Calculated properties

## cubic titanium dihydride(111) surface, film 5.1 angstroms in thickness
GGA-PBE results
work function: 4.2 eV

## tungsten digermanide (I4/mmm), Ga-for-Ge substitution, 1 in every 18 substituted
optB88-vdW results
remark: doubtful: it includes the strain energy of another functional's geometry
energy of substitution: -0.4 eV

## CaGa2(11-20) surface (P6_3/mmc), film 9.0 angstroms in thickness
r2SCAN meta-GGA results
density of electronic states g(E) within roughly 0.2 eV on either side of the Fermi level: 0.627 states/eV per atom

## ScGe2SbSe5 (P3m1), two-dimensional crystal, layer count 1
DFT-LDA results
remark: doubtful
E_vac − E_CBM: 5.7 eV